PBEsol on HSE06 geometries predicts that La on Hf's site next to Zr on Hf's site in monoclinic HfO2 (space group P21/c) (charge +2, spin 3/2, about C1 symmetry, nucleus: La with 7 O at 2.34 to 2.42 Å, part of the defect, 4.31 Å from the atom with the most spin) has a net spin on the atom (in its Voronoi cell) of 0.048 electrons.
r²SCAN molecular dynamics predicts that the gallium recoil atom in GaP (gallium phosphide) (space group F-43m) (E_PKA = 27.1 eV, one run, T = 0 K, 144 atoms, CN = 4 (P), initial velocity along [-1 0.15 0.55], 46° off the PKA→bonded neighbor vector, impact parameter b = 1.1 Å to P 4.4 Å ahead) has a kinetic energy of the struck atom (at 5.22 fs) of 26.11 eV, a kinetic energy of the struck atom (at 7.88 fs) of 24.98 eV, a kinetic energy of the struck atom (at 11.99 fs) of 22.95 eV, a kinetic energy of the struck atom (at 17.75 fs) of 20.86 eV, a kinetic energy of the struck atom (at 26.87 fs) of 18.01 eV and a kinetic energy of the struck atom (at 39.2 fs) of 9.19 eV.
DD-PBE0 on HSE06 geometries predicts that a Na–Ge defect pair (Na_{i}–Ge_{Si}) in α-quartz silica (charge 0, spin 1/2, about C1 symmetry, nucleus: Si with 4 O at 1.60 to 1.63 Å, 3.06 Å from the atom with the most spin) (remark: this charge is never the stable one; the isotropic part lacks core polarization) has an isotropic ²⁹Si hyperfine coupling a of 8.55 MHz and an axial ²⁹Si hyperfine coupling b (A∥ = a + 2b) of -0.68 MHz.
B2GP-PLYP-D3(BJ)//ωB97X-D3(BJ) predicts that the gas-phase ion-pair formation e⁻ + Nb(SiMe3)Cl4 → Nb(SiMe3)Cl3⁺ + Cl⁻ + e⁻ (remark: not checked against measurements; a ground state's spin is unsure) has a thermochemical threshold energy at 0 K of 6.99 eV.
transition-state theory on HSE06-D3(BJ)//r²SCAN+rVV10 predicts that the reaction N-AlMeCl* + N2H4 → N-AlCl(NHNH2)* + CH4 (co-reactant's ligand exchange; following N-H* + AlMe2Cl → N-AlMeCl* + CH4; the grafted Al is bonded to one N and two NH2 of the surface) on β-phase Si3N4(0001) at coverages of 6.0 NH2 nm⁻² and 6.0 NH nm⁻² (slab area 1.50 nm² per cell) (remark: r2SCAN+rVV10 missed its lab check on barriers) has a log10 of the rate of crossing the barrier in s⁻¹ (from the gas at 1 Torr, per free site, 100 °C) of -10.5, a log10 of the rate of crossing the barrier in s⁻¹ (from the gas at 1 Torr, per free site, 200 °C) of -8.0, a log10 of the rate of crossing the barrier in s⁻¹ (from the gas at 1 Torr, per free site, 300 °C) of -6.4, a log10 of the rate of crossing the barrier in s⁻¹ (from the gas at 1 Torr, per free site, 400 °C) of -5.2, a log10 of the rate constant of crossing the barrier in s⁻¹ (from the adsorbed state, 100 °C) of -6.6 and a log10 of the rate constant of crossing the barrier in s⁻¹ (from the adsorbed state, 200 °C) of -2.8.
RPBE predicts that an adsorbed Ir monomer on the clean (001) surface of beta-Mo2N (remark: the same calculation in r2SCAN+rVV10 missed its lab check on metal adatoms; the adatom is metastable, as it's lower once it enters or rearranges the surface) has an adsorption energy from the free atom (negative if bound) of -5.665 eV.
r²SCAN+rVV10 on rescaled rev-vdW-DF2 geometries gives the Pd_Ta defect 2.2 Å below the Ta(110) surface (remark: the same calculation in rev-vdW-DF2 missed its lab check on pure metals) a substitution energy (Pd taken from solid Pd, Ta returned to solid Ta) of -0.22 eV and a segregation energy (from the like site 4.6 Å deep, negative if this site is favored) of 0.56 eV.
DFT (LDA) predicts that HfSSe (S-Hf-Se upward) on SnS2, AbC AcB stacked heterobilayer (site letters run upward, cations lowercase and anions uppercase, layers constrained to equal in-plane lattice constants) (remark: not checked against measurements) has an interlayer spacing between the facing atomic planes of 2.915 Å, an electrostatic potential step (vacuum above minus below) of 29.0 mV, an interlayer shear mode of rigid layers of 13.0 cm-1 and an interlayer breathing mode of rigid layers of 31.0 cm-1.
rev-vdW-DF2 predicts that the reaction Cu(P(CH3)3)(acac)* → Cu(acac)* + P(CH3)3* on Al-terminated θ-CuAl2(001) precovered with 15.9 Al per nm² (1.83 nm² cell, acac: acetylacetonate) has a Cu-P distance in the transition state (breaking bond) of 2.73 Å, a magnitude of the transition state's imaginary frequency (rigid slab) of 61 cm-1, a net Bader charge on the adsorbate in the transition state of -1.72 e and a zero-point correction to the forward barrier of 0.01 eV.
PBEsol on r²SCAN geometries gives the model's 4 W atoms bonded to eight W and one O in the electrode in a stack of amorphous Al2O3 sandwiched between two W(110) electrodes (remark: atoms' shifts narrowly missed their lab check; one small model of the interface; the stack has a lower, rebuilt form) a mean initial-state W 4f binding-energy shift (relative to the mean line inside the electrode) of -0.02 eV, a lowest initial-state W 4f binding-energy shift (relative to the mean line inside the electrode) of -0.14 eV and a highest initial-state W 4f binding-energy shift (relative to the mean line inside the electrode) of 0.14 eV.
r²SCAN+rVV10 on rescaled r²SCAN geometries predicts that Cl at an interstitial site (Cl_{i}) in HfB2 (hafnium diboride) (space group P6/mmm) (additional low-energy Cl_i geometry, neighbours B ×1 and Hf ×3, nearest pristine-lattice B site at 1.28 Å) (remark: not checked against measurements) has a relative energy (above r2SCAN's most stable site, which has Cl next to 2 B; without zero-point energy) of 0.20 eV.
rev-vdW-DF2 gives an ordered monolayer of the carboxylic acid C12H25NO2 (R-COOH → RCOO* + H*, R = 11-aminoundecyl, H* on a surface anion) on uncoated wurtzite-phase ZnO (10-10) (grafting density 2.98 molecules/nm², 1 per simulation cell) (remark: this kind of calculation missed its lab check) a monolayer thickness (from the uncoated surface's top atom to the molecules', not counting H) of 10.3 Å.